Simulation summary

Compound; Symmetry; System; Method; Remark; Result
orthorhombic silicon phosphide; -; -; r2SCAN+rVV10; -; "average frequency weighted by the Si partial VDOS 353 cm^-1; average frequency weighted by the P partial VDOS 295 cm^-1"
CoPO4 (cobalt(III) phosphate); C2221; -; r2SCAN+U; -; "ω_max 1145 cm^-1; frequency of the uppermost LO branch as q → 0 1135 cm^-1; mean phonon frequency 474 cm^-1; Debye temperature θ_D from the average phonon frequency 910 K; widest phononic band gap 274 cm^-1; ZPE 88.2 meV atom⁻¹"
Sb2S3 (antimony trisulfide); C2/m; at 300 K; r2SCAN+rVV10; -; "median group velocity of heat-carrying phonons along the direction of lowest thermal conductivity 0.99 km/s; median lifetime of phonons carrying heat along the worst-conducting direction 22 ps"
Sr2SiS4; P21/m; -; HSE06 hybrid DFT; -; "electronic dielectric constant 4.27; index of refraction (n) 2.07; birefringence Δn 0.008; below-gap reflectance 0.121; electronic part of the polarisability (α_el) 21.5 Å³ per formula unit"
BaMoSbO6; P312; -; r2SCAN+U and HSE06; -; "largest squared electromechanical coupling factor for thickness-shear vibration 0.0 %; maximum effective transverse piezoelectric coefficient e_31,f 0.09 C/m²; maximum thin-film energy harvesting figure of merit 0.07 GPa"
Ba2TiO4 (barium orthotitanate); I4/mmm; hole transport; HSE06 with spin–orbit coupling; -; "thermopower S with 1e+18 carriers/cm³ at 300 K 653 uV/K; thermopower S with 1e+19 carriers/cm³ at 300 K 455 uV/K; thermopower S with 1e+20 carriers/cm³ at 300 K 261 uV/K; thermopower S with 1e+21 carriers/cm³ at 300 K 100 uV/K"
Ta2Te3; C2/m; -; PBEsol with spin–orbit coupling; -; "root-mean-square Fermi velocity 0.26 ×10⁶ m/s; logarithmic average phonon frequency ω_log 11 meV; α²F(ω)/ω-weighted RMS phonon energy 13 meV; λ⟨(ħω)²⟩ 74 meV²; energy below which phonons contribute 50% of the EPC constant λ 10 meV; energy of the highest-frequency phonon mode 26 meV"
CoMn2S4; C2/m; at 300 K; r2SCAN meta-GGA; -; "median phonon MFP for thermal transport 5.1 nm; κ-weighted median phonon speed 2.6 km/s; median lifetime of heat-carrying phonons 1.9 ps"
Ba2LaTaO6; R-3; electrons in the conduction band; r2SCAN with spin–orbit coupling; -; "(S²σ/τ)_max at T = 300 K 30 ×10¹⁰ W/(m K² s); (S²σ/τ)_max at T = 600 K 60 ×10¹⁰ W/(m K² s); (S²σ/τ)_max at T = 900 K 84 ×10¹⁰ W/(m K² s)"
ZnAl2Te4 (zinc aluminum telluride); I-4; -; r2SCAN+rVV10 and r2SCAN; signs depend on the cell's orientation; "d14 coefficient 1.9 pC/N; d15 coefficient 0.5 pC/N; d31 coefficient 0.3 pC/N; d36 coefficient 2.5 pC/N"
C4H4Li2O6 (lithium tartrate); Cc; -; r2SCAN meta-GGA; -; "refractive index n for polarisation along θ = 18° from z, φ = 180° from x 1.500; n_b 1.567; refractive index n for polarisation along θ = 72° from z, φ = 0° from x 1.612"
pyrochlore thulium stannate; -; -; r2SCAN meta-GGA; without LO-TO splitting; top zone-centre optical mode 764 cm^-1
LaAgSeS; R-3m; holes; HSE06 with spin–orbit coupling; -; "thermopower S with 1e+18 carriers/cm³ at 900 K 777 uV/K; thermopower S with 1e+19 carriers/cm³ at 900 K 579 uV/K; thermopower S with 1e+20 carriers/cm³ at 900 K 381 uV/K; thermopower S with 1e+21 carriers/cm³ at 900 K 190 uV/K"
Sr3As4; Fdd2; -; r2SCAN and r2SCAN+rVV10; -; largest ω_LO among the polar modes 239 cm^-1
BaLaCuO3; Cmcm; -; HSE06 hybrid DFT; -; "electronic dielectric constant 3.91; index of refraction (n) 1.98; birefringence Δn 0.110; below-gap reflectance 0.108; electronic part of the polarisability (α_el) 13.4 Å³ per formula unit"
TiP-type hafnium phosphide; -; -; r2SCAN with spin–orbit coupling; The undoped crystal's own electrons and holes change the coefficient by 10 μV/K or more up to 10²¹ per cm³ at 300 K, up to 10²¹ at 600 K and up to 10²¹ at 900 K, and the second set's often at heavier doping and lower temperature too. Those values, of which some even have their sign reversed, hang on the overlap, and on giving electrons and holes the same relaxation time. r2SCAN can close a real gap; "intrinsic carrier concentration at 300 K 1.1e+21 cm^-3; intrinsic carrier concentration at 600 K 1.2e+21 cm^-3; intrinsic carrier concentration at 900 K 1.3e+21 cm^-3"
CsKNaSb; P-3m1; at 300 K; r2SCAN+rVV10; -; "frequency below which phonons contribute 50% of κ_L in 100 nm grains 33 cm^-1; frequency below which phonons contribute 90% of κ_L in 100 nm grains 78 cm^-1"
cubic perovskite barium stannate; -; at 600 K; r2SCAN meta-GGA; -; "cubic force at classical thermal amplitudes (% of harmonic) 20; 4ph percentage of the scattering rate of heat-carrying modes 20; coherence contribution to lattice thermal conductivity in percent 10"
AgCd2AlSe4; I-42m; hole transport; HSE06 with spin–orbit coupling; -; "(S²σ/τ)_max at T = 300 K 16 ×10¹⁰ W/(m K² s); (S²σ/τ)_max at T = 600 K 35 ×10¹⁰ W/(m K² s); (S²σ/τ)_max at T = 900 K 47 ×10¹⁰ W/(m K² s)"
CoSbP; P21/c; -; HSE06 with spin–orbit coupling; -; "intrinsic conductivity per unit relaxation time (σ/τ) along the best-conducting principal axis at T = 300 K 0.020 ×10¹⁸ per Ω m s; intrinsic conductivity per unit relaxation time (σ/τ) along the best-conducting principal axis at T = 600 K 0.84 ×10¹⁸ per Ω m s; intrinsic conductivity per unit relaxation time (σ/τ) along the best-conducting principal axis at T = 900 K 3.8 ×10¹⁸ per Ω m s; second-highest principal conductivity over scattering time at 300 K without doping 0.0074 ×10¹⁸ per Ω m s; second-highest principal conductivity over scattering time at 600 K without doping 0.32 ×10¹⁸ per Ω m s; second-highest principal conductivity over scattering time at 900 K without doping 1.6 ×10¹⁸ per Ω m s"
CuZnCoF6; C2/c; -; r2SCAN+U and HSE06; -; "electronic dielectric constant 2.45; ionic contribution to the dielectric constant 4.09; index of refraction (n) 1.56; birefringence Δn 0.044; below-gap reflectance 0.048; electronic part of the polarisability (α_el) 7.97 Å³ per formula unit"
GaAl2N3; Cm; at 300 K; r2SCAN meta-GGA; -; "phonon thermal conductivity 130 W/mK; isotope-pure lattice thermal conductivity (LTC) 130 W/mK; lattice contribution to the thermal conductivity with 100 nm grains 34 W/mK; thermal diffusivity due to phonons 53 mm²/s; ρc_v 2.45 MJ/(m³ K); heat-capacity-weighted anharmonic phonon linewidth as a percentage of frequency 0.26"
HgGaSbTe; R3m; electrons in the conduction band; r2SCAN with spin–orbit coupling; The undoped crystal's own electrons and holes change the coefficient by 10 μV/K or more up to 10¹⁸ per cm³ at 300 K, up to 10¹⁹ at 600 K and up to 10¹⁹ at 900 K, and the second set's often at heavier doping and lower temperature too. Those values hang on the gap, and on giving electrons and holes the same relaxation time. r2SCAN can close a real gap. HSE06 gives these bands a gap of 0.01 eV; "thermopower S with 1e+18 carriers/cm³ at 300 K -104 uV/K; thermopower S with 1e+19 carriers/cm³ at 300 K -63 uV/K; thermopower S with 1e+20 carriers/cm³ at 300 K -55 uV/K"
La6MoO12; R-3; at 300 K; r2SCAN meta-GGA; -; "frequency below which phonons contribute 50% of κ_L in 100 nm grains 57 cm^-1; frequency below which phonons contribute 90% of κ_L in 100 nm grains 156 cm^-1"
La2MgO2Se2; P-4m2; at 600 K; r2SCAN meta-GGA; -; "median group velocity v_g of the heat carriers in the direction of maximum thermal conductivity 1.7 km/s; median lifetime of heat-carrying phonons along the direction of highest thermal conductivity 3.8 ps"
BaSeS2; P-421m; at 300 K; r2SCAN+rVV10; -; "median phonon MFP for thermal transport 30 nm; κ-weighted median phonon speed 2.2 km/s; median lifetime of heat-carrying phonons 11 ps"
LaAg5F8; I-4m2; -; r2SCAN meta-GGA; -; "refractive index for light polarized perpendicular to the c axis 1.817; index of refraction for c-polarized light 1.811"
LaTiNbO6; C2; -; HSE06 hybrid DFT; -; "electronic dielectric constant 4.42; index of refraction (n) 2.10; birefringence Δn 0.236; below-gap reflectance 0.126; electronic part of the polarisability (α_el) 15.1 Å³ per formula unit"
Ba3Lu2O6; I4/mmm; hole transport; r2SCAN with spin–orbit coupling; -; "thermopower S with 1e+18 carriers/cm³ at 600 K 754 uV/K; thermopower S with 1e+19 carriers/cm³ at 600 K 556 uV/K; thermopower S with 1e+20 carriers/cm³ at 600 K 358 uV/K; thermopower S with 1e+21 carriers/cm³ at 600 K 172 uV/K"
SrCu2Sn2; C2/m; -; PBEsol with spin–orbit coupling; -; energy below which phonons contribute half of the electrical resistivity at 77 K 10 meV
LuPtIn; P-62m; -; r2SCAN meta-GGA; -; "electron–phonon mass-enhancement parameter λ 0.51; percentage of the electron-phonon coupling constant λ from the three lowest branches 25 %; superconducting transition temperature 0.82 K; superconducting Tc from anisotropic theory 0.90 K; T_c^McMillan 0.94 K; Allen-Dynes superconducting critical temperature 0.96 K"
BaSr2As4; Fdd2; electrons in the conduction band; r2SCAN with spin–orbit coupling; The undoped crystal's own electrons and holes change the coefficient by 10 μV/K or more up to 10¹⁹ per cm³ at 900 K, and the second set's often at heavier doping and lower temperature too. Those values hang on the gap, and on giving electrons and holes the same relaxation time. r2SCAN usually makes a gap too narrow. HSE06 gives these bands a gap of 1.11 eV; "maximum PF/τ at 300 K with a Seebeck coefficient of at least 100 μV/K in magnitude 4.6 ×10¹⁰ W/(m K² s); maximum PF/τ at 600 K with a Seebeck coefficient of at least 100 μV/K in magnitude 16 ×10¹⁰ W/(m K² s)"